First-principles data

Task: estimate the transition-state theory on optB88-vdW//r2SCAN+rVV10 result for the reaction C6H9* + H2 → hexyne + H* at a full inhibitor layer of 3-hexyne (bound by hexyne → C6H9* + ½ H2; 3.4 per nm²) on clean (0001) surface of cobalt (1.47 nm² slab cell, gas phase at 10 Pa) (remark: r2SCAN+rVV10 missed its lab check on layers' densities and losses).
Answer: Arrhenius-form activation energy for release of the gaseous product from the surface at 250 °C 1.65 eV and log10 of the desorption rate constant of the gaseous product in s⁻¹ at 250 °C 4.3

Task: estimate the rev-vdW-DF2//r2SCAN+rVV10 result for the reaction MoCl5 → MoCl4* + Cl* at a full inhibitor layer of (dimethylamino)trimethylsilane (bound by SiMe3(NMe2) → SiC5H14N* + ½ H2; 2.0 per nm²), less one molecule per cell, on clean (100) surface of copper (simulation cell cross-section 1.01 nm²) (remark: not checked against measurements).
Answer: apparent barrier (transition state vs. separated reactants) -3.11 eV, activation barrier relative to the adsorbed state 0.32 eV, change in transition-state energy on inhibition, inhibited minus uninhibited, most favourable site on each surface -0.15 eV and reaction energy with the products still adsorbed, referenced to the separated reactants -3.31 eV

Q: What does transition-state theory on ωB97M-V//r2SCAN+rVV10 give for the reaction Hf(NMe2)4 → HfC8H24N4(H)* (in which the surface's O-H bond parts, with what it took from the surface in brackets; Hf(NMe2)4 = tetrakis(dimethylamido)hafnium) at a full inhibitor layer of HCOOH (bound by HCOOH + OH* → CHO2* + H2O; 6.7 per nm²), less one molecule per cell, on amorphous HfO2 with 6.7 OH/nm² (1.19 nm² slab cell, gas phase at 10 Pa) (remark: not checked against measurements; an unconfirmed saddle; one patch of a glass that a learned potential made; the product can fall back, so it assumes a further step that takes 1 s; with estimated vibrations)?
A: The log10 of net reaction events per site per second at 150 °C, disregarding competing reactions is -10.1, the log10 of net reaction events per site per second at 250 °C, disregarding competing reactions is -12.1 and the log10 of net reaction events per site per second at 350 °C, disregarding competing reactions is -13.5.

Q: What does transition-state theory on r2SCAN+rVV10 give for the reaction Ru(EtCp)(NC4H4) → C11H12NRu* + H* (by C-H scission, on the surface's metal atoms; Ru(EtCp)(NC4H4) = (ethylcyclopentadienyl)(pyrrolyl)ruthenium) at a full inhibitor layer of bis(dimethylamino)dimethylsilane (bound by SiMe2(NMe2)2 → SiC4H12N* + C2H6N*; 1.1 per nm²), less one molecule per cell, on bare TiN(100) surface (1.78 nm² slab cell, gas phase at 10 Pa) (remark: not checked against measurements; its electronic state is in doubt; with estimated vibrations)?
A: The decadic logarithm of the reverse reaction rate constant, k in s⁻¹, at 250 °C is -3.0.

Task: estimate the rev-vdW-DF2//r2SCAN+rVV10 result for the reaction Si-H* + Hf(OiPr)4 → Si-OiPr* + HfH(OiPr)3 (Hf(OiPr)4 = tetraisopropoxohafnium) on Si(100)-(2×1), with one H on each dimer atom (2.36 nm² cell) (remark: not checked against measurements).
Answer: reaction energy with the products still adsorbed, referenced to the separated reactants -0.36 eV, ΔEr for non-interacting reactants going to non-interacting products 0.62 eV and by-product desorption energy 0.99 eV

Task: estimate the transition-state theory on rev-vdW-DF2//r2SCAN+rVV10 result for MoF6 adsorbed on a full inhibitor layer of ethanol (bound by EtOH → C2H5O* + ½ H2; 6.7 per nm²), less one molecule per cell, on clean (110) surface of tungsten (1.48 nm² slab cell, gas phase at 10 Pa) (remark: not checked against measurements; each molecule is taken to wait as the bound ion; the adsorbed precursor is ionized, so this holds only at about one per cell; the reference layer relaxed to a lower form; with estimated vibrations).
Answer: log10(θ) at adsorption-desorption equilibrium for the intact molecule, 400 °C, reactions ignored -0.5

Task: estimate the transition-state theory on HSE06-D3(BJ)//r2SCAN+rVV10 result for the reaction Ru(dmpd)* + H2 → RuH(dmpd)* + H* (with that H on an atom that held the fragment) on amorphous Si3N4 with 4.3 NH2 and 4.3 NH per nm², carrying the product of N-H* + Ru(dmpd)2 → N-Ru(dmpd)* + Hdmpd (1.16 nm² slab cell, gas phase at 10 Pa) (remark: not checked against measurements; its edge-sharing tetrahedra may be unusually reactive; one patch of a glass that a learned potential made; the precursor's own reaction is doubtful; the slab has a lower form).
Answer: Arrhenius activation energy at 250 °C, relative to the adsorbed state 0.44 eV, log10 of the first-order rate constant for reaction of the adsorbed species, in s⁻¹, at 250 °C 8.8, decadic logarithm of the reverse reaction rate constant, k in s⁻¹, at 250 °C 7.1 and log10 of the one-way (forward) rate per site in s⁻¹ at 250 °C, with no reverse reaction -0.7

Q: What does transition-state theory on r2SCAN+rVV10 give for H2 adsorbed on a full inhibitor layer of 3-hexyne (bound by hexyne → C6H9* + H*; 2.6 per nm²) on bare C54-TiSi2(001) (1.57 nm² cell, gas at 10 Pa) (remark: this method missed its lab check on layers' densities and losses; the slab has a lower form)?
A: The log10(θ) at adsorption-desorption equilibrium for the intact molecule, 250 °C, reactions ignored is -9.8.

Q: What does HSE06-D3(BJ)//r2SCAN+rVV10 give for the reaction O-[C3H9Si]* + GaMe3 → O-GaMe2* + [C3H9Si]Me (GaMe3 = trimethylgallium) at a full inhibitor layer of (dimethylamino)trimethylsilane (bound by SiMe3(NMe2) + H* → SiC3H9* + C2H7N; 2.8 per nm²) on amorphous SiO2 with 4.1 OH/nm² (simulation cell cross-section 1.45 nm²) (remark: not checked against measurements; one patch of a glass that a learned potential made; the slab has a lower form)?
A: The apparent barrier (transition state vs. separated reactants) is 1.74 eV, the activation barrier relative to the adsorbed state is 2.27 eV, the reaction energy with the products still adsorbed, referenced to the separated reactants is -0.10 eV and the ΔEr for non-interacting reactants going to non-interacting products is 0.36 eV.

Task: estimate the rev-vdW-DF2//r2SCAN+rVV10 result for the reaction GeCl4 → GeCl3* + Cl* on Si0.5Ge0.5(100)-(2×1), with one H on each dimer atom (1.22 nm² cell) (remark: not checked against measurements; one random arrangement of the alloy; other bonds change too).
Answer: reaction energy with the products still adsorbed, referenced to the separated reactants -0.70 eV

Task: estimate the transition-state theory on optB88-vdW//r2SCAN+rVV10 result for the reaction Ru(acac)2(CO)2 → RuC12H14O6* (in which the surface's O-H bond parts; Ru(acac)2(CO)2 = bis(acetylacetonato)dicarbonylruthenium) on wurtzite CoO(0001) with 5.7 bridging OH per nm² (a model of native cobalt oxide) (1.40 nm² slab cell, gas phase at 10 Pa) (remark: r2SCAN+rVV10 missed its lab check on sticking probabilities; a lower, reacted state exists; the product can fall back, so it assumes a further step that takes 1 s; this method nearly closes the oxide's gap).
Answer: log10 of net reaction events per site per second at 150 °C, disregarding competing reactions -0.6, log10 of net reaction events per site per second at 250 °C, disregarding competing reactions -3.0, log10 of net reaction events per site per second at 350 °C, disregarding competing reactions -5.2 and log10 of net reaction events per site per second at 450 °C, disregarding competing reactions -6.7

Q: What does transition-state theory on rev-vdW-DF2//r2SCAN+rVV10 give for the reaction MoCl5 → MoCl4* + Cl* at a full inhibitor layer of aniline (bound by aniline → C6H6N* + ½ H2; 4.0 per nm²) on (2×2) oxygen-covered Ru(0001) surface (¼ ML in threefold hcp sites) (1.76 nm² slab cell, gas phase at 10 Pa) (remark: not checked against measurements; each molecule is taken to wait as the bound ion; from a constrained structure, not a true saddle; the top may be a constrained point on the way into the layer; with estimated vibrations)?
A: The decadic logarithm of the reverse reaction rate constant, k in s⁻¹, at 400 °C is 11.0.

Task: estimate the transition-state theory on r2SCAN+rVV10 result for the reaction MoCl5 → MoCl4* + Cl* at a full inhibitor layer of benzenethiol (bound by PhSH → C6H5S* + ½ H2; 2.0 per nm²), less one molecule per cell, on clean (110) surface of molybdenum (1.54 nm² slab cell, gas phase at 10 Pa) (remark: not checked against measurements; with estimated vibrations).
Answer: log10(A / s⁻¹) for the reaction from the adsorbed state at 400 °C 13.2 and log10 of the first-order rate constant for reaction of the adsorbed species, in s⁻¹, at 400 °C 12.2

Task: estimate the transition-state theory on r2SCAN+rVV10 result for H2 adsorbed on AlN(0001), with NH2 on three in four of the top Al atoms and NH3 on the rest, carrying the product of Ru(chd)(CO)3 → Ru(chd)(CO)2* + CO (1.00 nm² cell) (remark: not checked against measurements; the polar slab has an unscreened field).
Answer: Arrhenius Ea for molecular desorption at 250 °C 0.27 eV, log10(A_des / s⁻¹) for molecular desorption at 250 °C 15.4, base-10 logarithm of the rate constant for desorption of the intact molecule in s⁻¹ at 150 °C 12.2 and base-10 logarithm of the rate constant for desorption of the intact molecule in s⁻¹ at 250 °C 12.8

Task: estimate the transition-state theory on HSE06-D3(BJ)//r2SCAN+rVV10 result for the reaction C3H9OSi* + H* → C3H10OSi at a full inhibitor layer of (dimethylamino)trimethylsilane (bound by SiMe3(NMe2) + H* → SiC3H9* + C2H7N; 2.8 per nm²) on (0001) facet of wurtzite-type ZnO bearing 5.6 bridging hydroxyl (OH) groups per square nanometer (simulation cell cross-section 1.44 nm²) (remark: r2SCAN+rVV10 missed its lab check on layers' densities and losses; the polar slab has an unscreened field; the saddle may be that of another motion).
Answer: Arrhenius activation energy of the forward reaction at 250 °C 1.60 eV, base-10 logarithm of the forward rate constant in s⁻¹ at 250 °C -2.2 and decadic logarithm of the reverse reaction rate constant, k in s⁻¹, at 250 °C 9.0